[r2SCAN+rVV10 on rev-vdW-DF2 geometries] pristine m-HfO2(-111), ordered monolayer of the thiol C2H6S (R-SH → RS* + H*, R = ethyl, H* on a surface anion), 1-molecule cell, 2.29 molecules/nm² (remark: not checked against measurements): reaction energy per molecule relative to the uncoated surface and gas-phase molecules (negative = favorable) = -1.88 eV
[ωB97X-D3(BJ)] gas-phase ligand-exchange TS for ReF6 + Si2H6 → ReHF5 + SiH3SiH2F, doublet-state reaction: r(Re–F) for the bond being broken = 2.00 Å, Mayer bond order of the breaking Re–F bond = 0.63, r(Si–H) for the bond being broken = 1.62 Å, Mayer bond order of the breaking Si–H bond = 0.44, bond-forming Re···H distance = 1.77 Å, Mayer bond order of the developing rhenium–hydrogen bond = 0.49
[r2SCAN-D4//ωB97X-D3(BJ)] gas-phase electron-impact dissociative ionization e + SiF(OH) → Si(OH)⁺ + F + 2e (remark: not checked against measurements): thermochemical threshold at 0 K = 13.23 eV
[a collision-limit estimate on ωB97M(2)//PBE0-D3(BJ)] gas-phase reaction IrBr3 → IrBr2 + Br (remark: not checked against measurements; a ground state's spin is unsure; spin-orbit coupling is treated only roughly): log₁₀ of the upper-bound high-pressure-limit rate coefficient in s⁻¹ at 200 °C = -8.0, log₁₀ of the upper-bound high-pressure-limit rate coefficient in s⁻¹ at 300 °C = -4.0, log₁₀ of the upper-bound high-pressure-limit rate coefficient in s⁻¹ at 400 °C = -1.2
[ωB97M-V/SMD//B3LYP-D4] fourth transition state in the aqueous cleavage of the Ge-O bond of Ge(OH)3-OSiH3 (a cluster model of SiGe's oxide) by water, 3 further explicit waters, in pure water, associative path; at this point: Ge-O breaks: Wiberg bond order (WBO) of the germanium–oxygen bond to the leaving group = 0.16, intrinsic atomic orbital partial charge on the central germanium atom = 1.76 e, intrinsic atomic orbital (IAO) charge of the departing oxygen = -0.88 e
[r2SCAN+rVV10//rev-vdW-DF2] the reaction Ni(CH3CH(CH3)NC(CH2)NCH(CH3)CH3)(iPr-amd)* → Ni(iPr-amd)* + CH3CH(CH3)NC(CH2)NCH(CH3)CH3* on Ni/Si-terminated NiSi(111), iPr-amd: N,N'-diisopropylacetamidinate (remark: this method puts whole depositions too far uphill): ΔE_r (each adsorbed species calculated separately) = -1.38 eV
[r2SCAN+rVV10] one Mg atom adsorbed on free-standing monolayer h-BN perforated by a six-atom (one-ring) hole, at its adsorption site (remark: this method missed its lab check): atom-to-midplane distance of the sheet = 0.00 Å
[HSE06 on r2SCAN geometries] reduced-density amorphous InGaZnO4 (ρ = 5.53 g cm⁻³), O atom (bonded to 2 In and 1 Ga; 2.67 Å from the defect) at an O vacancy holding one H (charge -1; as H on metal; the missing O was bonded to 1 In, 1 Ga and 2 Zn; nearest metals Ga at 1.9 Å, Zn at 2.0 Å, In at 2.2 Å, Zn at 2.7 Å and Ga at 3.5 Å) (remark: such values missed their lab check; a learned potential made the glass; it may ionize in a larger cell; metals trap two of the electrons, and in HSE06 such forms are almost never as stable as charge +1): ¹⁷O quadrupolar coupling constant C_Q = 4.57 MHz
[HSE06 (partly with r2SCAN force constants) + T-matrix and Boltzmann transport] MgO in Fm-3m, Mn on Mg's site, neutral, 5 unpaired electrons, 1e20 defects/cm³ (remark: the same calculation in r2SCAN missed its lab check; leaves out scattering by the defect's spin or reorientation): mean defect scattering rate of 2 THz phonons = 0.18 ns⁻¹, mean defect scattering rate of 3 THz phonons = 1.2 ns⁻¹, mean defect scattering rate of 4 THz phonons = 6.5 ns⁻¹, mean defect scattering rate of 6 THz phonons = 160 ns⁻¹, mean defect scattering rate of 8 THz phonons = 41 ns⁻¹, mean defect scattering rate of 12 THz phonons = 63 ns⁻¹
[transition-state theory on RPBE//r2SCAN+rVV10] H-covered Si(001)-2×1 with rebonded SB steps, reaction H* + H* → H2(g) (recombinative desorption) at two neighbouring rebonded atoms at a step's foot (Si-H and Si-H), 4.73 nm² cell (remark: r2SCAN+rVV10 missed its lab check on barriers): common logarithm of the reaction rate constant over the barrier (s⁻¹) at T = 400 °C = -1.6, common logarithm of the reaction rate constant over the barrier (s⁻¹) at T = 600 °C = 2.0, common logarithm of the reaction rate constant over the barrier (s⁻¹) at T = 800 °C = 4.3, common logarithm of the reaction rate constant over the barrier (s⁻¹) at T = 1000 °C = 5.9
[HSE06 on r2SCAN geometries] amorphous In-Ga-Zn-O (In:Ga:Zn = 2:3:1), O atom (bonded to 3 Ga at 1.85 to 1.90 Å) (the lower in coupling of 2 such), non-defective cell, melt-quench realization 1 (remark: such values missed their lab check; a learned potential made the glass): ¹⁷O quadrupolar coupling constant C_Q = 5.53 MHz
[scalar-relativistic Hartree-Fock] isolated neutral Mg–Os atom pair, lowest-energy state found, with respect to the isolated atoms (remark: not checked against measurements; lacks spin-orbit coupling, which matters here): interatomic potential energy U(r) at r = 0.9 Å = 172.7 eV, interatomic potential energy U(r) at r = 1 Å = 111.6 eV, interatomic potential energy U(r) at r = 1.1 Å = 72.34 eV, interatomic potential energy U(r) at r = 1.2 Å = 47.73 eV, interatomic potential energy U(r) at r = 1.3 Å = 32.20 eV, interatomic potential energy U(r) at r = 1.4 Å = 22.36 eV